Calculations on an O dangling bond (backed by one Si) with F in place of the O near the interface of SiO2 on Si(001) (depth in a-SiO₂ = 4.0 Å, relative to interface 1) with HSE06 (remark: one site in one model; shallow levels aren't counted) yield a stable charge across the gap of Si of 0.00 e.
Calculations on P substituting for the Si atom at a dangling-bond site (three Si back bonds) near the HfO₂/Si(001) interface (in the silicon layer, 0.7 Å away from interface 2 with HfO₂, bottom (001) face) with HSE06 (remark: one site in one model; shallow levels aren't counted) yield a stable charge across the gap of Si of 0.00 e.
Calculations on a Si dangling bond (backed by two N and one O) with P in place of the Si near the interface of Si4O5N2 on Si(001) (depth in a-Si₄O₅N₂ = 1.9 Å, relative to interface 1) with r2SCAN (remark: one site in one model; shallow levels aren't counted) yield a stable charge across the gap of Si of 0.00 e.